Simulation summary

Formula  Space group  System  Theory  Remark  Electron band mass [mₑ]
CuHfNS  #166  -  DFT-PBEsol  -  0.79
CdHgTe2  #14  -  HSE06+D3(BJ)  -  0.21
Y2PbTe4  #12  -  BEEF-vdW  -  0.29
GaS  C2/m  -  GLLB-SC  -  0.35
Sr3In2As4  C2/m  -  DFT-PBEsol  doubtful: the gap is so narrow that the bands may be inverted  0.32
Rb2CdCl2Br2  #139  -  DFT (LDA)  -  0.41
InTaOBr4  C2  sheet, 1 layer  rVV10  -  0.47
Al2SiTe  #122  -  DFT-r2SCAN  doubtful  0.34